Calculated properties

The (100) surface of LaZnAl [Imm2] (4.6 Å film) was studied in r2SCAN, where its surface energy per unit area equals 1.15 J m⁻².

Within HISS, a (010) slab of SrLaAgSTe2 [#63] (14.4 Å thin film) is found to have a calculated band gap of 2.01 eV.